| formula | symmetry | case | functional | remark | result |
|---|---|---|---|---|---|
| Na2ZnSiSe4 | I-4, tetragonal | (100) facet, slab thickness = 10.0 Å | LDA | - | E_vac − E_VBM 5.83 eV |
| Cs2TlMnCl6 | Fm-3m, cubic | (110) facet, slab thickness = 11.2 Å | SevenNet-l3i5 (machine-learned potential) | - | E_surf 0.09 J/m^2 |
| Sc5Sb4S | I4/mmm, tetragonal | (001) facet, slab thickness = 14.2 Å | optB88-vdW | - | near-Fermi-level density of states (DOS, window half-width ≈ 0.2 eV) 0.283 states/eV per atom |
| Ba4LaRu3O12 | R-3m, rhombohedral | Mo_Ru (site 1 of 2), 1 of 6 replaced | r2SCAN+rVV10 | not the ground state | near-Fermi-level density of states (DOS, window half-width ≈ 0.4 eV) 0.314 states/eV per atom; spin polarization around the Fermi energy -69.22 %; total spin magnetic moment of the cell 8.006 μ_B; max. atomic spin moment m_s 1.149 μ_B |
| tetragonal SrHfO3 | - | Ru_Hf, 1 of 6 replaced | r2SCAN | - | total spin magnetic moment of the cell 2 μ_B; max. atomic spin moment m_s 1.271 μ_B |
| BaZn2AlSn | I4mm, tetragonal | - | rev-vdW-DF2 | - | near-Fermi-level density of states (DOS, window half-width ≈ 0.2 eV) 0.350 states/eV per atom |
| TiAg2Al | P4/mmm | (110) surface, 8.4 Å film | MACE-MPA-0 (machine-learned potential) | - | E_surf 1.15 J/m^2 |
| AuAl | I4/mcm | (101) surface, 10.5 Å film | HSE06 | doubtful: it includes the strain energy of another functional's geometry | E_surf 1.12 J/m^2 |